First-principles data

compound; case; theory; remark; estimated outward translational kinetic energy of emitted ZnCl2 far from the surface, given a recoil of 6.186 eV [eV]; estimated outward translational kinetic energy of emitted ZnCl2 far from the surface, given a recoil of 10.31 eV [eV]
initially clean a-InGaZnO4 carrying 7.7 HCl per square nanometre; recoil ejection of ZnCl from the surface, kick along the outward normal to the group ZnCl as a whole with ligands that it shared with its neighbours, which has 1 Zn-O, 2 Zn-Cl and 1 Cl-Zn bonds to the surface and whose Zn lies 0.91 Å below the highest atom, 1.16 nm² cell at 0 K; r2SCAN molecular dynamics; "not checked against measurements; a learned potential made the glass"; 1.03; 4.48